DFT results

| Crystal | Space group | Case | Functional | Remark | Ionization potential (IP) [eV] | observed |
|---|---|---|---|---|---|---|
| AlGaIn2N4(010) | Cm | slab thickness = 5.0 Å | HSE06@PBE | - | 6.09 | - |
| GeSb2SeTe3 | - | two-dimensional (2D) nanosheet | DFT-LDA | doubtful | 5.24 | - |
| wurtzite Si0.5Ge0.5(11-20) | - | H-passivated thin film, t = 3.9 Å | HSE06@PBE | - | 5.95 | - |
| rubidium trisulfide (Rb2S3) | Cmc21 | (100) surface, slab thickness = 3.7 Å | DFT (PBE) | - | 4.49 | - |
| BrGe2P | Pmn21 | two-dimensional (2D) nanosheet, 1-layer | rev-vdW-DF2 | - | 5.67 | - |
| S4SnZr | P2/m | two-dimensional (2D) nanosheet, 3-layer | r2SCAN+rVV10 | - | 6.91 | - |
| indium monosulfide (InS) | P63/mmc | two-dimensional (2D) nanosheet, 1-layer | revPBE+D3(BJ) | - | 6.33 | - |
| AlAs3In2(100) | I-4m2 | slab thickness = 8.4 Å | optB88-vdW | - | 5.09 | - |
| copper diphosphide (CuP2) | P21/c | (001) surface, slab thickness = 13.7 Å | hybrid DFT (HSE06) | doubtful: the step to a band edge, which was taken from another method's bands, may not hold here | 5.61 | - |
| AsGaP2Sb2 | Cm | two-dimensional (2D) nanosheet, 1-layer | r2SCAN+rVV10 | doubtful | 4.35 | - |
| ordered W0.5Mo0.5O3 | Pm | two-dimensional (2D) nanosheet, 1-layer | DFT (PBE) | doubtful | 8.11 | - |
| O2PbZn | P4mm | two-dimensional (2D) nanosheet, 1-layer | r2SCAN+rVV10 | doubtful | 4.26 | - |
| AgBiAsI | P3m1 | (11-20) surface, 4.3 Å film | DFT (PBE) | - | 4.91 | - |
| stannous oxide (SnO) | Pmn21 | two-dimensional (2D) nanosheet, 4-layer | r2SCAN+rVV10 | - | 5.23 | SnO (P4/nmm): ionisation energy = 4.65 eV (film, p-type, measured in air, photoelectron spectroscopy in air) |
| beta-silicon nitride(0001) | - | slab thickness = 7.3 Å | PBE+D3(BJ) | - | 5.78 | - |
| MoSSe | P-3m1 | two-dimensional (2D) nanosheet, 1-layer | r2SCAN+rVV10 | doubtful | 5.48 | - |